Simulation summary

Ti3Se4 (Cmm2, No. 35), (010) surface plane / r²SCAN (remark: perhaps lowered by a distortion) / surface energy σ 0.5 J m-2
SrCd(CO3)2 (R-3, No. 148), (10-14) surface plane / r²SCAN / ionisation energy 6.3 eV